DFT results

With PW91, we obtain for a neutral Zn monovacancy (next to 1 S and 3 Se) in ordered ZnS0.5Se0.5 in P3m1 (36-atom cell, from the pure elements) (remark: doubtful: it includes the strain energy of another functional's geometry) a defect formation energy of 3.1 eV.
Calculations on a neutral O monovacancy (site 2 of 3) in GeSi2O6 in C2 (36-atom cell, from the pure elements) with PBEsol+D3(BJ) (remark: doubtful: it includes the strain energy of another functional's geometry) yield a defect formation energy of 4.2 eV.
Calculations on neutral Cu at an interstitial site in α-NaFeO2-type KBiS2 (28-atom cell, from the pure elements) with DFT (LDA) (remark: doubtful: it includes the strain energy of another functional's geometry) yield a defect formation energy of 1.3 eV.
With DFT-PBE, we obtain for a neutral Cu-on-Al antisite (next to 3 Cu and 3 Pt) in PtCuAl3 in P3m1 (30-atom cell, from the pure elements) a defect formation energy of 0.5 eV.
With PET-MAD-S 1.6 (machine-learned potential), we obtain for neutral H at an interstitial site in Ti3Pt in Pm-3n (32-atom cell, Ti-rich) a defect formation energy of -0.5 eV.
Calculations on a neutral Se-on-W antisite (next to 3 S and 3 Se) in ordered WS1.5Se0.5 in P3m1 (24-atom cell, from the pure elements) with PBE+D3(BJ) yield a defect formation energy of 5.7 eV.
Calculations on a neutral H interstitial in CdMgSSe in R3m (28-atom cell, from the pure elements) with DFT-PBE yield a defect formation energy of 1.8 eV.
Calculations on a neutral C interstitial in Ti2C in Fd-3m (24-atom cell, C-rich) with vdW-DF-C09 (remark: doubtful: it includes the strain energy of another functional's geometry) yield a defect formation energy of -2.2 eV.
With PET-OMAD-S (machine-learned potential), we obtain for a neutral Hf monovacancy (next to 3 C and 3 N) in Hf3CN2 in P-3m1 (under +0.8% of biaxial strain in the (0001) plane ({111} on the underlying cubic axes), 24-atom cell, from the pure elements) a defect formation energy of 4.9 eV.
Calculations on a neutral Ti-on-Pt antisite in half-Heusler TiPtSn (24-atom cell, from the pure elements) with DFT (r2SCAN) yield a defect formation energy of 4.3 eV.
With PBE+D3(BJ), we obtain for a neutral Se vacancy (site 2 of 3) in In3GaSe3S in P3m1 (32-atom cell, from the pure elements) (remark: doubtful) a defect formation energy of 3.0 eV.
With RPBE, we obtain for a neutral N interstitial in Mg2AlB6 in P6/mmm (36-atom cell, from the pure elements) (remark: doubtful: it includes the strain energy of another functional's geometry) a defect formation energy of 2.2 eV.
With PET-OMat-S (machine-learned potential), we obtain for a neutral Sn-on-Si antisite in SnSiO4 in P-421m (24-atom cell, from the pure elements) a defect formation energy of 3.3 eV.
With PET-OMAD-S (machine-learned potential), we obtain for a neutral Te monovacancy (site 1 of 4) in hexagonal GeSb4Te7 in P-3m1 (36-atom cell, from the pure elements) (remark: doubtful: it includes the strain energy of another functional's geometry) a defect formation energy of 1.4 eV.
Calculations on a neutral Ge monovacancy (site 2 of 2) in ordered Ge0.125Si0.875 in Pm (32-atom cell, Ge-rich) with DFT (r2SCAN) (remark: doubtful: it includes the strain energy of another functional's geometry) yield a defect formation energy of 4.0 eV.
With PET-OMat-S (machine-learned potential), we obtain for a neutral Ga-on-Sc antisite in ScGa2AlN4 in P3m1 (32-atom cell, from the pure elements) a defect formation energy of 2.2 eV.
Calculations on a neutral Sb monovacancy (site 3 of 4) in ordered Sb2Se1.5Te1.5 in P1 (30-atom cell, from the pure elements) with PBE+D3(BJ) (remark: doubtful) yield a defect formation energy of 1.5 eV.
Calculations on a neutral Li monovacancy in LiAuS in Fddd (24-atom cell, from the pure elements) with PET-OMat-S (machine-learned potential) yield a defect formation energy of 2.3 eV.
With SevenNet-0+D3(BJ) (machine-learned potential), we obtain for a neutral Mg monovacancy in MgSiO3 in R3c (40-atom cell, from the pure elements) a defect formation energy of 7.8 eV.
With DFT (LDA), we obtain for neutral H at an interstitial site in YAl3O6 in R3 (40-atom cell, from the pure elements) a defect formation energy of 3.2 eV.
Calculations on a neutral W-on-Mo antisite (site 2 of 2) in ordered W0.5Mo0.5N in Cm (24-atom cell, from the pure elements) with DFT-PBEsol yield a defect formation energy of 0.5 eV.
With MACE-MPA-0+D3(BJ) (machine-learned potential), we obtain for a neutral Cl vacancy (5-fold site) in Suzuki-type Li6MgCl8 in Fm-3m (30-atom cell, from the pure elements) a defect formation energy of 3.6 eV.
Calculations on a neutral Si vacancy in WSiC2 in P3m1 (36-atom cell, from the pure elements) with PET-OMAD-S (machine-learned potential) yield a defect formation energy of 4.0 eV.
With PET-MAD-S 1.6 (machine-learned potential), we obtain for the neutral O self-interstitial in MgO in Fm-3m (54-atom cell, Mg-rich) a defect formation energy of 8.7 eV.